Simulation summary

Q: What does GAM give for MnBaSb₂O₈ (space group C2/m, No. 12) (parallel spin alignment)?
A: The net spin moment is 0.25 μB/atom.

Q: What does GGA-PBEsol give for YRu (space group P63/mmc)?
A: The lowest zone-centre optic mode frequency (negative when imaginary) is 85.00 cm-1.

Task: estimate the PET-OMat-S (machine-learned potential) result for palladium monotelluride (space group Fm3̄m, No. 225) (+0.5% (001) biaxial strain) (remark: without LO-TO splitting).
Answer: ω_max(Γ) 132 cm-1

Q: What does GGA-PBEsol give for K₃SeO₄F (space group I4/mcm, No. 140)?
A: The calculated band gap is 4.10 eV.

Q: What does PET-MAD-S 1.6+D3(BJ) (machine-learned potential) give for CdHgMgS₃ (space group P3m1, No. 156) (remark: without LO-TO splitting)?
A: The ω_max(Γ) is 388 cm-1.

Task: estimate the GGA-PBEsol result for In2C3N6 (space group C2/m).
Answer: average electron effective mass 0.59 m_e

Task: estimate the EV93 result for Ir₂NiSe₄ (space group C2/m, No. 12) (uniaxially strained by -0.8% along [001]).
Answer: density of electronic states g(E) within roughly 0.2 eV on either side of the Fermi level 0.761 states/eV per atom

Q: What does GGA-PBEsol give for SnMgH₆ (space group P312, No. 149) (remark: doubtful)?
A: The ε(0) is 14.5.

Task: estimate the HSE result for Ni₅Pd₄CoFe (space group Cm, No. 8) (+1.5% (001) biaxial strain).
Answer: calculated band gap 0.00 eV

Task: estimate the MACE-MPA-0 (machine-learned potential) result for Al₂Pt₂FeMnTi₂ (space group P4̄m2, No. 115).
Answer: formation energy per atom -0.70 eV per atom

Q: What does MACE-MPA-0 (machine-learned potential) give for Ti₃Se (space group Cmcm, No. 63)?
A: The lowest zone-centre optic mode frequency (negative when imaginary) is 92.62 cm-1.

Q: What does GGA-PBEsol give for AlNiCo₂ (space group Fm3̄m, No. 225) (ε = +1.6% along [111], all other strain components zero)?
A: The density of electronic states g(E) within roughly 0.2 eV on either side of the Fermi level is 0.975 states/eV per atom, the ⟨vF⟩ is 2.179 10⁵ m/s, the spin polarization near the Fermi level is -50.19 %, the maximum site-projected spin moment is 1.008 Bohr magnetons, the magneto-crystalline anisotropy energy per atom (positive values indicate an easy axis) is 0.003 meV/atom and the volumetric magnetocrystalline anisotropy Kmc (positive for easy axis, negative for easy plane) is 0.046 MJ/m³.

Task: estimate the r²SCAN result for Ga₇P₄Sb₃ (space group R3m, No. 160) (-1.5% (112̄0) biaxial strain).
Answer: lattice parameter a 4.027 Å, unit cell dimension c 68.81 Å, calculated density 4.979 g/cm^3, average nearest-neighbor distance 2.408 Å, smallest first-neighbour distance of antimony 2.538 Å and maximum distance from Sb to its first-shell neighbors 2.623 Å

Task: estimate the LDA result for AlPtMg₂ (space group P6₃/mmc, No. 194).
Answer: density of electronic states g(E) within roughly 0.2 eV on either side of the Fermi level 0.281 states/eV per atom

Task: estimate the r²SCAN result for Mn6Al2O (space group P-3m1).
Answer: calculated density 5.436 g/cm^3, average nearest-neighbor distance 2.184 Å, lattice parameter a 5.607 Å, unit cell dimension c 4.483 Å and mean radius of the first coordination shell around the manganese site 2.044 Å

Task: estimate the PET-OMat-S (machine-learned potential) result for MgCd2HgTe4 (space group P3m1).
Answer: C44 10.70 GPa, Poisson's ratio from the Hill-averaged bulk and shear moduli 0.330, longitudinal acoustic velocity (polycrystalline average) 2.996 km/s, polycrystalline transverse sound velocity 1.510 km/s and elastic Debye temperature θD 152.7 K

Q: What does PET-OMat-S (machine-learned potential) give for Pt₂YGe₂ (space group P4/nmm, No. 129)?
A: The bulk modulus is 126 GPa.

Q: What does HSE give for Al₃Ni₃PtCo (space group Amm2, No. 38) (+1.5% (010) biaxial strain)?
A: The mean atomic volume is 12.1 A^3/atom.

Task: estimate the r²SCAN result for AuCa₂O₂Cl (space group R3̄m, No. 166) (+2% (0001) biaxial strain).
Answer: mean atomic volume 19.4 A^3/atom

Q: What does TPSS give for ordered Ba₁.₅Ca₀.₅HfSe₄ (space group P3̄m1, No. 164) (remark: doubtful: it includes the strain energy of another functional's geometry)?
A: The formation energy per atom is -1.68 eV per atom.

Task: estimate the r²SCAN result for orthorhombic Bi2Se3 (space group Pnma) (+0.75% biaxial strain in the (001) plane).
Answer: average electron effective mass 0.31 m_e
Experimentally, unstrained Bi2Se3 (trigonal, R-3m) has an electron mass of 0.15 m_e (density-of-states).

Task: estimate the GGA-PBEsol result for Pd₂La₃ (space group I4/mmm, No. 139) (remark: without LO-TO splitting).
Answer: ω_max(Γ) 114 cm-1

Q: What does r2SCAN+D3(BJ) give for tin disulfide (space group R3̄m, No. 166) (under 3 GPa)?
A: The average electron effective mass is 0.40 m_e.

Q: What does GGA-PBEsol give for HfCs₂ClBr₅ (space group I4mm, No. 107)?
A: The calculated minimum direct band gap is 3.145 eV.